YScN2 (C2/m); r²SCAN; hole mass (harmonic mean over directions): 0.373 m_e; energy relative to the C2 order: -0.383 meV/atom
triclinic C8H14O4 (P1), at 1.5 GPa; r2SCAN+D3(BJ) (remark: doubtful); hole mass (harmonic mean over directions): 2.923 m_e
Ga4AlAs3Sb2 (Imm2), at 0.5 GPa; GGA-PBEsol (remark: doubtful: the gap is so narrow that the bands may be inverted); hole mass (harmonic mean over directions): 0.056 m_e
Ge6SSeTe4 (P-3m1); vdW-DF2 (remark: doubtful); hole mass (harmonic mean over directions): 0.105 m_e
trigonal PbCdSe2 (P3m1), at 2 GPa; r²SCAN; hole mass (harmonic mean over directions): 1.075 m_e
orthorhombic MgHg5S6 (C222); r²SCAN; hole mass (harmonic mean over directions): 0.166 m_e; shear modulus (Hill average): 15.56 GPa; Young's modulus (Hill average): 42.88 GPa; Poisson's ratio (Hill average): 0.378; longitudinal speed of sound in a polycrystal: 3.459 km/s
α-WSnO4, +1.5% shear strain between [001] and [100]; GGA-PBEsol; hole mass (harmonic mean over directions): 1.373 m_e; energy relative to the unstrained cell: 0.288 meV/atom; shear stress: 0.411 GPa
AlZn2SbO6 (R3); GGA-PBEsol; hole mass (harmonic mean over directions): 2.474 m_e; shear modulus (Hill average): 96.32 GPa; Young's modulus (Hill average): 249.4 GPa; elastic constant C11: 368.0 GPa; elastic constant C12: 158.9 GPa